Simulation summary

Si-terminated IrSi(011) surface with one Si atom at 4.5 Å depth replaced by Ti, crystal axes b, a, c in order of increasing length / BEEF-vdW on rescaled rev-vdW-DF2 geometries (remark: the same calculation in rev-vdW-DF2 missed its lab check on pure metals; a whole plane shifted sideways, so it may depend on the slab's size) / reaction energy ΔE for host + Ti(s) → Ti-substituted host + Si(s) 0.41 eV
Ta_Pd defect 4.5 Å below the Pd(111) surface / RPBE on rescaled rev-vdW-DF2 geometries (remark: the same calculation in rev-vdW-DF2 missed its lab check on pure metals) / reaction energy ΔE for host + Ta(s) → Ta-substituted host + Pd(s) -3.03 eV
Br_Mo defect 4.4 Å below the Mo(110) surface / BEEF-vdW on rescaled rev-vdW-DF2 geometries (remark: the same calculation in rev-vdW-DF2 missed its lab check on pure metals) / substitution energy of Br for Mo (Br referenced to gas-phase HBr minus ½ H<sub>2</sub>, Mo to solid Mo) 3.75 eV
W_Ta defect 2.2 Å below the Ta(110) surface / RPBE on rescaled rev-vdW-DF2 geometries (remark: the same calculation in rev-vdW-DF2 missed its lab check on pure metals) / reaction energy ΔE for host + W(s) → W-substituted host + Ta(s) -0.14 eV / solute segregation energy (zero at the corresponding site 4.6 Å deep, negative where this site is more stable) 0.05 eV
one As atom filling a single Al vacancy 2.1 Å beneath the Al/Ru-terminated (110) facet of RuAl / BEEF-vdW on rescaled rev-vdW-DF2 geometries (remark: the same calculation in rev-vdW-DF2 missed its lab check on pure metals) / E<sub>form</sub>(As_Al) with respect to AsH<sub>3</sub>(g) − 3/2 H<sub>2</sub>(g) and solid Al 0.04 eV / solute segregation energy (zero at the corresponding site 4.2 Å deep, negative where this site is more stable) 0.06 eV
substitutional I at the Mo site 1.5 Å below the Si-terminated Mo<sub>3</sub>Si(110) surface, iodine relaxes away from the ideal site / r2SCAN+rVV10 on rescaled rev-vdW-DF2 geometries (remark: the same calculation in rev-vdW-DF2 missed its lab check on pure metals; metastable, as the impurity lies lower away from the site) / substitution energy of I for Mo (I referenced to gas-phase HI minus ½ H<sub>2</sub>, Mo to solid Mo) 1.94 eV / solute segregation energy (zero at the corresponding site 4.1 Å deep, negative where this site is more stable) -3.67 eV
Sb-substituted C54-TiSi<sub>2</sub>(111) (Si-terminated, one Si → Sb, site depth 3.1 Å), unit cell with a < b < c / BEEF-vdW on rescaled rev-vdW-DF2 geometries (remark: the same calculation in rev-vdW-DF2 missed its lab check on pure metals; the clean surface is partly reconstructed) / E<sub>form</sub>(Sb_Si) with respect to SbH<sub>3</sub>(g) − 3/2 H<sub>2</sub>(g) and solid Si -0.05 eV / solute segregation energy (zero at the corresponding site 4.4 Å deep, negative where this site is more stable) -0.04 eV
Ni-substituted θ-CuAl<sub>2</sub>(001) (Al-terminated, one Al → Ni, site depth 4.7 Å) / RPBE on rescaled rev-vdW-DF2 geometries (remark: the same calculation in rev-vdW-DF2 missed its lab check on pure metals) / formation energy of substitutional Ni with respect to elemental solid Al and ferromagnetic bulk Ni -0.07 eV
one N atom filling a single Ni vacancy 3.3 Å beneath the Ni/Si-terminated (010) facet of NiSi, axis convention b < a < c, N relaxes away from the substitutional site / r2SCAN+rVV10 on rescaled rev-vdW-DF2 geometries (remark: the same calculation in rev-vdW-DF2 missed its lab check on pure metals) / substitutional formation energy E<sub>f</sub> (μ_N from gaseous NH<sub>3</sub> minus 3/2 H<sub>2</sub>, μ_Ni from ferromagnetic solid Ni) 2.63 eV / solute segregation energy (zero at the corresponding site 5.0 Å deep, negative where this site is more stable) -0.30 eV
In in place of one Al atom 1.1 Å below the Al-terminated Al3Ti(110) surface / r2SCAN+rVV10 on rescaled rev-vdW-DF2 geometries (remark: the same calculation in rev-vdW-DF2 missed its lab check on pure metals) / E<sub>form</sub>(In_Al) with respect to InH<sub>3</sub>(g) − 3/2 H<sub>2</sub>(g) and solid Al -1.61 eV
B_Si in CoSi<sub>2</sub>(110) (Co/Si-terminated, site depth 3.8 Å) / BEEF-vdW on rescaled rev-vdW-DF2 geometries (remark: the same calculation in rev-vdW-DF2 missed its lab check on pure metals) / E<sub>form</sub>(B_Si) with respect to BH<sub>3</sub>(g) − 3/2 H<sub>2</sub>(g) and solid Si 0.42 eV
one F atom filling a single Al vacancy 2.5 Å beneath the Al/Sc-terminated (111) facet of Al<sub>3</sub>Sc, fluorine relaxes away from the ideal site / r2SCAN+rVV10 on rescaled rev-vdW-DF2 geometries (remark: the same calculation in rev-vdW-DF2 missed its lab check on pure metals) / substitution energy of F for Al (F referenced to gas-phase HF minus ½ H<sub>2</sub>, Al to solid Al) 0.70 eV / solute segregation energy (zero at the corresponding site 4.9 Å deep, negative where this site is more stable) -0.23 eV
F in place of one Si atom in the top plane of the Si-terminated hexagonal MoSi2(10-11) surface, F relaxes off the site / RPBE on rescaled rev-vdW-DF2 geometries (remark: the same calculation in rev-vdW-DF2 missed its lab check on pure metals; metastable, as the impurity lies lower away from the site) / substitution energy of F for Si (F referenced to gas-phase HF minus ½ H<sub>2</sub>, Si to solid Si) 0.61 eV / solute segregation energy (zero at the corresponding site 4.5 Å deep, negative where this site is more stable) -3.05 eV
Al-terminated γ-TiAl(110) with one Al atom replaced by Cl at a depth of 5.5 Å, indices of the four-atom cell / r2SCAN+rVV10 on rescaled rev-vdW-DF2 geometries (remark: the same calculation in rev-vdW-DF2 missed its lab check on pure metals; the slab may have a lower magnetic state) / substitution energy of Cl for Al (Cl referenced to gas-phase HCl minus ½ H<sub>2</sub>, Al to solid Al) 2.67 eV
substitutional Al at the Si site 0.4 Å below the Sc-terminated ScSi(010) surface, axes c < a < b / r2SCAN+rVV10 on rescaled rev-vdW-DF2 geometries (remark: the same calculation in rev-vdW-DF2 missed its lab check on pure metals; run without spin, though it may be magnetic) / reaction energy ΔE for host + Al(s) → Al-substituted host + Si(s) 0.63 eV
Si-terminated tetragonal WSi<sub>2</sub>(112) with one W atom 5.1 Å below the surface replaced by F, fluorine relaxes away from the ideal site / rev-vdW-DF2 (remark: this method missed its lab check on pure metals) / substitution energy of F for W (F referenced to gas-phase HF minus ½ H<sub>2</sub>, W to solid W) 3.56 eV
Ag in place of one Ru atom 4.2 Å below the Ru/Si-terminated CsCl-type RuSi(110) surface / r2SCAN+rVV10 on rescaled rev-vdW-DF2 geometries (remark: the same calculation in rev-vdW-DF2 missed its lab check on pure metals; run without spin, though it may be magnetic) / reaction energy ΔE for host + Ag(s) → Ag-substituted host + Ru(s) 3.58 eV
Cu_Si in CoSi(100) (Co/Si-terminated, site depth 4.4 Å) / RPBE on rescaled rev-vdW-DF2 geometries (remark: the same calculation in rev-vdW-DF2 missed its lab check on pure metals; the clean slab may be magnetic) / reaction energy ΔE for host + Cu(s) → Cu-substituted host + Si(s) 1.62 eV
one I atom in Rh(100) (substitutional site, top surface layer), iodine relaxes away from the ideal site / RPBE on rescaled rev-vdW-DF2 geometries (remark: the same calculation in rev-vdW-DF2 missed its lab check on pure metals; metastable, as the impurity lies lower away from the site) / substitution energy of I for Rh (I referenced to gas-phase HI minus ½ H<sub>2</sub>, Rh to solid Rh) -1.08 eV / solute segregation energy (zero at the corresponding site 3.7 Å deep, negative where this site is more stable) -3.83 eV
one Si atom in Ru(0001) (substitutional site, top surface layer) / r2SCAN+rVV10 on rescaled rev-vdW-DF2 geometries (remark: the same calculation in rev-vdW-DF2 missed its lab check on pure metals) / reaction energy ΔE for host + Si(s) → Si-substituted host + Ru(s) -1.71 eV / solute segregation energy (zero at the corresponding site 4.2 Å deep, negative where this site is more stable) -1.36 eV
B_Co in CoAl(110) (Al/Co-terminated, site depth 4.1 Å) / RPBE on rescaled rev-vdW-DF2 geometries (remark: the same calculation in rev-vdW-DF2 missed its lab check on pure metals; run without spin, though it may be magnetic) / substitutional formation energy E<sub>f</sub> (μ_B from gaseous BH<sub>3</sub> minus 3/2 H<sub>2</sub>, μ_Co from ferromagnetic solid Co) 2.05 eV
Al-terminated Al<sub>3</sub>Ta(110) surface with one Al atom at 1.1 Å depth replaced by Sb, antimony relaxes away from the ideal site / BEEF-vdW on rescaled rev-vdW-DF2 geometries (remark: the same calculation in rev-vdW-DF2 missed its lab check on pure metals) / E<sub>form</sub>(Sb_Al) with respect to SbH<sub>3</sub>(g) − 3/2 H<sub>2</sub>(g) and solid Al -0.44 eV / solute segregation energy (zero at the corresponding site 4.0 Å deep, negative where this site is more stable) -1.12 eV
Pt_Si defect 2.6 Å beneath the Si-terminated MnP-type RhSi(011) surface, crystal axes b, a, c in order of increasing length / RPBE on rescaled rev-vdW-DF2 geometries (remark: the same calculation in rev-vdW-DF2 missed its lab check on pure metals) / reaction energy ΔE for host + Pt(s) → Pt-substituted host + Si(s) 2.74 eV / solute segregation energy (zero at the corresponding site 4.2 Å deep, negative where this site is more stable) -0.16 eV
single Sb_Ir defect on a site 4.6 Å under the stepped (211) surface of Ir / BEEF-vdW on rescaled rev-vdW-DF2 geometries (remark: the same calculation in rev-vdW-DF2 missed its lab check on pure metals) / E<sub>form</sub>(Sb_Ir) with respect to SbH<sub>3</sub>(g) − 3/2 H<sub>2</sub>(g) and solid Ir -0.07 eV
Al in place of one Rh atom 2.3 Å below the Al/Rh-terminated RhAl(110) surface / r2SCAN+rVV10 on rescaled rev-vdW-DF2 geometries (remark: the same calculation in rev-vdW-DF2 missed its lab check on pure metals) / reaction energy ΔE for host + Al(s) → Al-substituted host + Rh(s) 1.95 eV
one Al atom in Pt(111) (substitutional site, top surface layer) / RPBE on rescaled rev-vdW-DF2 geometries (remark: the same calculation in rev-vdW-DF2 missed its lab check on pure metals) / reaction energy ΔE for host + Al(s) → Al-substituted host + Pt(s) -2.38 eV / solute segregation energy (zero at the corresponding site 4.6 Å deep, negative where this site is more stable) 0.48 eV
one W atom in Cu(110) (substitutional site, top surface layer) / rev-vdW-DF2 (remark: this method missed its lab check on pure metals; magnetic, but relaxed without spin) / reaction energy ΔE for host + W(s) → W-substituted host + Cu(s) 3.45 eV / solute segregation energy (zero at the corresponding site 3.7 Å deep, negative where this site is more stable) 1.40 eV
one Cl atom filling a single Al vacancy 4.4 Å beneath the Al/Ir-terminated (110) facet of IrAl / rev-vdW-DF2 (remark: this method missed its lab check on pure metals) / substitution energy of Cl for Al (Cl referenced to gas-phase HCl minus ½ H<sub>2</sub>, Al to solid Al) 6.91 eV
Ta-site Cu in amorphous TaC, unweighted average over sites / RPBE on r2SCAN geometries (remark: not checked against measurements; a learned potential made the glass) / E<sub>f</sub> of the substitutional defect relative to bulk Cu and bulk Ta 2.56 eV
one Mo atom in W(100) (substitutional site, top surface layer) / r2SCAN+rVV10 on rescaled rev-vdW-DF2 geometries (remark: the same calculation in rev-vdW-DF2 missed its lab check on pure metals) / reaction energy ΔE for host + Mo(s) → Mo-substituted host + W(s) -0.44 eV / solute segregation energy (zero at the corresponding site 4.6 Å deep, negative where this site is more stable) -0.39 eV
one Ti atom filling a single Al vacancy 2.1 Å beneath the Al/Ni-terminated (110) facet of NiAl / r2SCAN+rVV10 on rescaled rev-vdW-DF2 geometries (remark: the same calculation in rev-vdW-DF2 missed its lab check on pure metals) / reaction energy ΔE for host + Ti(s) → Ti-substituted host + Al(s) 0.27 eV / solute segregation energy (zero at the corresponding site 4.2 Å deep, negative where this site is more stable) -0.23 eV
S in place of one Si atom 5.1 Å below the Si-terminated PtSi(011) surface, axes b < a < c / r2SCAN+rVV10 on rescaled rev-vdW-DF2 geometries (remark: the same calculation in rev-vdW-DF2 missed its lab check on pure metals) / energy to replace one silicon atom with sulfur, using gaseous H<sub>2</sub>S minus H<sub>2</sub> as the source and solid silicon as the sink 2.04 eV